tetragonal Rh₉WSc₂ (P4/mmm), Cd substitutional on Sc (CdSc), on 1 of 8 sublattice sites by PBEsol => substitution energy 2.63 eV
tetragonal TiSrO₃, Ge substitutional on Ti (GeTi), on 1 of 8 sublattice sites by SOGGA => substitution energy 4.15 eV
PdCu4In (F-43m), Fe substituting for Cu, 1 in 16 by SevenNet-l3i5 (machine-learned potential) => substitution energy 0.79 eV
GeTe, As substitutional on Te (AsTe) (2-fold site) in a sheet, on 1 of 16 sublattice sites by LDA (remark: doubtful: it includes the strain energy of another functional's geometry) => substitution energy 0.71 eV